Calculated properties

## dried a-SiO₂ with strained, exposed Si atoms and 1.4 free OH groups per nm², Hf atom (bonded to 4 N, and to O of the surface) of intact adsorbed Hf(NEtMe)4, adsorbate coverage of 0.69 per nm²
HSE06 ΔSCF on r2SCAN+rVV10 geometries results
remark: not checked against measurements; one small patch, and a learned potential made the glass; the surface is metastable, as it has a lower form; at best metastable, as a reacted form is lower; less sure for a transition metal in a compound
core-level Hf 4f7/2 binding-energy shift (relative to Hf bonded to 4 N in gaseous Hf(NEtMe)4): 1.49 eV

## F on O's site in amorphous InGaZnO4 of low density (4.75 g/cm³), at an O site originally bonded to Ga at 1.86 Å, Ga at 1.89 Å, In at 2.23 Å
HSE06 results
remark: a learned potential made the glass; not checked against measurements; one site in one model
reaction energy of filling the O vacancy (negative if favourable) (from ½F2, charge 0 when empty and +1 when filled, Fermi level at the conduction band minimum): -4.47 eV
reaction energy of filling the O vacancy (negative if favourable) (from ½F2, charge +2 when empty and +1 when filled, Fermi level at the conduction band minimum): -4.96 eV